Computed values

At the PET-MAD-S 1.6+D3(BJ) (machine-learned potential) level, Ag2Br6GeSn [R3, No. 146] shows an elastic constant C44 of 3.55 GPa, a Poisson's ratio (Hill average) of 0.409, a longitudinal speed of sound in a polycrystal of 1.985 km/s, a transverse speed of sound in a polycrystal of 0.777 km/s and an elastic Debye temperature of 83.52 K. At the LDA level, CaO6Rh2 [P-31m, No. 162] shows a net magnetic moment of 0.18 μB per atom. According to PBEsol0, Ca6Se8Zr [Fm-3m, No. 225] (under 4 GPa) has a calculated band gap of 2.93 eV. According to PBEsol, Ga3Ge2Sc3Zn [P-62m, No. 189] has a volume of 17.2 Å³ per atom.